Simulation summary

ωB97X-D3(BJ) gives TS(Sn(CH₃)₄ + Si₂H₆ → Sn(SiH₃)(CH₃)₃ + SiH₃CH₃, gas-phase silylation) (singlet PES) a length of the developing silicon–carbon bond of 2.00 Å and a Mayer bond index for the forming Si-C bond of 0.82. B3LYP-D4/C-PCM gives the intermediate in the aqueous oxidation of the Si-C bond of Si(OH)2F-CH3 (a cluster model of a low-k organosilicate) by peracetic acid (3 further explicit waters, etchant at 1 mol/L, multistep oxidation; at this point: adduct) a Si–C distance to the leaving group of 1.869 Å. ωB97X-D3(BJ) gives the reactant complex of the gas-phase reaction Ru(cyclo[CHCHCHCHN])(EtCp) + Si(OH)3(Si(OH)3) → Ru(cyclo[CHCHCHCHN])(Si(OH)3) + Si(OH)3(cyclo[C(CH2CH3)CHCHCHCH]) (singlet; second reactant: a molecular model of an oxygen vacancy, which is an Si-Si bond; surface modeled: silica) a r_Si–C (bond formed during the reaction) of 4.77 Å and a Mayer bond order (MBO) of the Si–C bond created during the reaction of 0.00. ωB97X-D3(BJ) predicts that the gas-phase protolysis Si(CH3)(N(CH3)2)(OCH3)2 + CH3OH → Si(N(CH3)2)(OCH3)3 + CH4 has a length of the first reactant's silicon–carbon bond undergoing reaction of 1.86 Å, a Si-C Mayer BO (reacting bond, reactant 1) of 1.18, a Si Hirshfeld charge (first reactant) of 0.49 e, a length of the reacting H–O bond in the second reactant of 0.96 Å and a Mayer bond order of the reacting H-O bond in the second reactant of 0.98.